DFT results

| Crystal | Case | Method | Remark | Initial-state Ga 1s core-level binding energy shift relative to the Ga average in the defect-free film [eV] |
|---|---|---|---|---|
| amorphous InGaZnO4 (cooled at 270 K/ps) | Ga atom (neighbours O at 1.88, 1.88, 1.93, 1.99 and 2.02 Å; nearest metal Ga at 2.86 Å), defect-free, quenched sample 4 | DFT-r2SCAN | not checked against measurements; a learned potential made the glass | 0.26 |